r²SCAN ΔSCF gives Ga at a substitutional site neighboring a vacancy in diamond-cubic Ge (at the measured lattice, charge -1, atom: Ge with 3 Ge at 2.51 Å, 2.0 Å from the defect) (remark: such values missed their lab check; the ground state's spin is unsure; one k-point can split like atoms by about 0.3 eV) a Ge 2p binding energy shift with respect to the pristine bulk of -0.94 eV, a Ge 2p BE shift due to initial-state effects, relative to the perfect lattice of -0.91 eV and a final-state contribution to the Ge 2p core-level shift relative to the perfect crystal of -0.03 eV. ωB97M-V//ωB97X-D3(BJ) gives the Ru(CH3)3Cl···Al(CH3)2Cl product complex formed by gas-phase ligand exchange between Ru(CH3)2Cl2 and Al(CH3)3 (multiplicity = 3) (remark: not checked against measurements) a ΔH_298 with respect to the isolated reactants of -165.7 kJ mol⁻¹. PBEsol ΔSCF on r²SCAN+rVV10 geometries gives an F atom (bonded to Al of the surface) of reacted hexafluoroacetylacetone (enol) (split into C5H2F5O2 (on Al and N) and F (on Al)) on bare AlN(10-10) surface (surface concentration Γ = 1.08 nm⁻²) (remark: not checked against measurements; other products may be lower) a core-level F 1s binding-energy shift (relative to F bonded to C in gaseous Hhfac, F-C 1.35 Å) of -5.60 eV. DFT-HSE06 gives K substituting for Ga in α-GaN (spin magnetic moments of 1 and 2 μB in charge states +1 and 0, respectively) (remark: the spin is unsure; may be a broken-symmetry spin state; the carrier's state changes on the way, so the curve is extrapolated; the carrier changes its orbital on the way; from an extrapolated curve; such barriers missed their lab check, and real ones can be far lower) an electron capture barrier Eb (classical, CCD, initial charge state q = +1) of 1.45 eV. DFT-r2SCAN predicts that Mg at the Σ5 (001) twist boundary in face-centred cubic Ir (Ir substitutional site, 1.2 Å off the boundary plane, 1 solute/0.74 nm²) (remark: this method missed its lab check) has an energy change on moving the solute from a substitutional site in bulk Ir to the segregation site of -0.08 eV. DFT-r2SCAN predicts that orthorhombic ZrSi2(010) (space group Cmcm, orthorhombic) (C49 structure, axes c < a < b, 22.3 Å slab, relaxed in the 1×1 cell, a cut that shares one atomic plane's atoms between the two sides, with Si outermost on both sides, for the outermost Si atom) has an outward relaxation relative to the bulk-terminated position of -0.73 Å, an in-plane shift Δr∥ from the bulk lattice site of 1.84 Å, a Bader effective charge Q of -0.42 e and a nearest-neighbor Si-Si distance of 2.297 Å. DD-PBE0 on HSE06 geometries predicts that O substituting for P neighboring a Ga-site vacancy in zinc-blende GaP (space group F-43m, cubic) (charge -1, spin 1/2, about C1 symmetry, nucleus: P with 3 Ga at 2.32 to 2.36 Å, 3.44 Å from the atom with the most spin) (remark: the isotropic part lacks core polarization) has an A_iso(³¹P) of 406 MHz and a ³¹P dipolar HFC A_dip (A∥ = A_iso + 2A_dip) of 88.0 MHz. PBEsol on r²SCAN geometries gives Ta substituting for Al in hexagonal AlV2C (space group P63/mmc, hexagonal) (remark: not checked against measurements) a Ta impurity formation energy, referenced to bulk Ta and bulk Al of 1.03 eV.